DFT results

Sn₁₈Ge₅ (I4̄3m, #217)
functional: r2SCAN meta-GGA
density: 5.11 g/cm³
energy above competing phases: 112 meV/atom
cohesive energy: 3.25 eV/atom

NiAu₃O₆ (R3̄m, #166)
functional: r²SCAN+U
density: 7.33 g/cm³
energy above competing phases: 47 meV/atom